reaction Rh(acac)(CO)2* + O* → Rh(acac)(CO)* + CO2* on Rh(111) precovered with 7.6 O per nm², 1.57 nm² cell, acac: acetylacetonate by rev-vdW-DF2 (remark: the layer rearranges into a higher form than its reference, and a lower one may exist; the search may have missed a lower arrangement of the layer; the barrier may be too low, as DFT didn't follow the whole path; DFT didn't follow the whole path) -> stretched Rh-C bond length in the TS geometry (bond breaking) 1.96 Å, carbon-oxygen distance in the activated complex (bond being formed) 1.68 Å, magnitude of the imaginary frequency at the transition state in the rigid-slab approximation 397 cm^-1, net charge on the adsorbate at the saddle point (Bader partitioning) -0.52 e, ZPE difference between transition state and initial state -0.04 eV